1. Ag11CuSn4 in Fmm2, neutral Ag vacancy (site 4 of 5), 32-atom cell: DFT (LDA) electronic DOS in a window of about ±0.4 eV centered on the Fermi energy 0.284 states/eV per atom